Computed values

When YHfNO₂ [No. 24] is calculated with r²SCAN, the harmonic mean of the directional hole effective masses is 1.027 m0.
We ran GGA-PBEsol on Li4CdN2 [C2/m] (-2.4% biaxial strain in the (0001) plane) and found that its harmonic mean of the directional hole effective masses is 1.164 m0, its median photon energy of the optical transitions is 3.504 eV, its E_strained − E_unstrained is 6.567 meV/atom and its average in-plane stress (tensile positive) is -3.793 GPa.
We ran r2SCAN+D3(BJ) on SiBr3 [R-3] (on the lattice of SiI3) (remark: doubtful) and found that its harmonic mean of the directional hole effective masses is 2.409 m0.
When CsMg3ZnPAs2 [Pmm2] (-1% biaxial strain in the (010) plane) is calculated with GAM (remark: doubtful), the harmonic mean of the directional hole effective masses is 0.419 m0.
When SrTaF₇ [No. 11] is calculated with LDA, the harmonic mean of the directional hole effective masses is 3.836 m0.
When BaNiO₃ [No. 186] (biaxial ε∥ = +1%, (101̄0) plane) is calculated with GGA-PBEsol, the harmonic mean of the directional hole effective masses is 2.076 m0, the E_strained − E_unstrained is 1.057 meV/atom and the average in-plane stress (tensile positive) is 1.631 GPa.
When Sc2TaNbO8 [Pnc2] (+2.4% biaxial strain in the (001) plane, other dimensions held) is calculated with r²SCAN, the harmonic mean of the directional hole effective masses is 2.205 m0 and the average in-plane stress (tensile positive) is 10.48 GPa.
We ran GGA-PBEsol on MgB₄ [No. 62] ((100)-plane biaxial strain: +2.4%, cell clamped out of plane) and found that its harmonic mean of the directional hole effective masses is 0.319 m0, its E_strained − E_unstrained is 13.01 meV/atom and its average in-plane stress (tensile positive) is 9.545 GPa.
We ran GGA-PBEsol on hexagonal La2O3 [P-3m1] (+2.4% shear strain between [0001] and [1-100]) (remark: doubtful) and found that its harmonic mean of the directional hole effective masses is 1.516 m0.
When Cd3Zn3S2Se4 [Pm] (+1.6% biaxial strain in the (001) plane, other dimensions held) is calculated with GGA-PBEsol, the harmonic mean of the directional hole effective masses is 0.243 m0, the E_strained − E_unstrained is 4.438 meV/atom and the average in-plane stress (tensile positive) is 2.031 GPa.
When C₁₄N₂H₆TeSe [No. 1] is calculated with r2SCAN+D3(BJ) (remark: doubtful), the harmonic mean of the directional hole effective masses is 0.520 m0.
When AuCl₃ [No. 14] (biaxial ε∥ = +2%, (001) plane) is calculated with r2SCAN+D3(BJ) (remark: doubtful), the harmonic mean of the directional hole effective masses is 2.374 m0.